DFT results

With r2SCAN meta-GGA, we obtain for Sr2Pt7AlAs3 (space group I-4m2) an average volume per atom of 18.6 A^3/atom.

Calculations on Ge2Nb2N5 (space group P63/mmc) with r2SCAN meta-GGA yield an average volume per atom of 11.6 A^3/atom.